DFT results

ScPt6Zn (P4/mmm), Mg substituting for Zn, 1 in 4; PET-MAD-S 1.6 (machine-learned potential); substitution energy E_sub -0.9 eV
PtSi2 (Pnnm), Al substituting for Si, 1 in 16; LDA (remark: doubtful: it includes the strain energy of another functional's geometry); substitution energy E_sub 0.1 eV
Ti4Cu2O (No. 227), point defect H_O, 1 in every 4 substituted; r2SCAN; substitution energy E_sub 5.6 eV
beta-Ti3Au (No. 223), point defect Ru_Ti, 1 in every 24 substituted; r2SCAN; substitution energy E_sub -0.6 eV